Computed values

Sb atom inserted into amorphous Pd80Si20, relaxed from the largest voids, site-averaged / DFT-r2SCAN (remark: a learned potential made the glass) / net Bader charge on Sb at the saddle point of the lowest-barrier jump 0.70 e / V_Bader(Sb) at the lowest-barrier saddle point 16.7 Å³ / μ(Sb) at the saddle point, lowest-barrier hop 0 μB / dNN(Sb) at the saddle point of the lowest-barrier hop 2.51 angstrom
Rh [Fm-3m], Sb on Rh's site / DFT-r2SCAN / Bader charge on Sb 0.71 e / magnetic moment on the Sb atom 0 μB / shortest antimony-rhodium distance 2.73 angstrom
Sb atom inserted into amorphous TiSi, relaxed from the largest voids, site-averaged / DFT-r2SCAN (remark: a learned potential made the glass) / net Bader charge on Sb at the saddle point of the lowest-barrier jump -0.77 e / V_Bader(Sb) at the lowest-barrier saddle point 24.0 Å³ / μ(Sb) at the saddle point, lowest-barrier hop 0 μB / dNN(Sb) at the saddle point of the lowest-barrier hop 2.60 angstrom
CoSi2 (cobalt silicide) [Fm-3m, no. 225], Co-site Sb (Sb_Co) / DFT-r2SCAN / Bader charge on Sb -0.63 e / magnetic moment on the Sb atom 0 μB / relaxation volume ΔV_rel 20.5 Å³ / shortest antimony-silicon distance 2.63 angstrom
OH-terminated α-cristobalite SiO2(101) bearing 4.9 single Si–OH groups per square nanometer, Sb atom (in I2Sb; bonded to 2 I, and to O of the surface) of the adsorbed product of the step O-H* + SbI3 → O-SbI2* + HI, 0.61 nm⁻² coverage / r2SCAN on r2SCAN+rVV10 geometries (remark: the product may have lower forms; less sure, as electrons probably drifted into a level that the hole pulls down) / q_Bader(Sb) with the core hole (hole charge included) 1.55 e / adsorbate Bader electron gain in the core-hole state (overstates charge transfer) 0.23